{"compound": "monoclinic InP2O2N3", "space_group": "Cm", "method": "HSE06", "calculated band gap [eV]": 5.10}
{"compound": "tetragonal PbSiO4", "space_group": "I41/amd", "method": "r2SCAN", "calculated band gap [eV]": 0.89}
{"compound": "tetragonal Ba2Ru2Cu4P5", "space_group": "P4/mmm", "method": "r2SCAN", "calculated band gap [eV]": 0.00}
{"compound": "trigonal BaLuHO2", "space_group": "P31", "method": "DD-r2SCANH with spin-orbit coupling", "calculated band gap [eV]": 5.80}
{"compound": "tetragonal Ti2Ir2SnTe", "space_group": "P-4m2", "method": "r2SCAN", "calculated band gap [eV]": 0.95}
{"compound": "monoclinic Ag3Mg2AsO6", "space_group": "C2/m", "method": "r2SCANh", "calculated band gap [eV]": 2.05}
{"compound": "triclinic Sr16Ge3As2Te7", "space_group": "P1", "method": "HSE06", "calculated band gap [eV]": 1.60}
{"compound": "tetragonal Sc3SiSb", "space_group": "I4/mmm", "method": "r2SCAN", "calculated band gap [eV]": 0.00}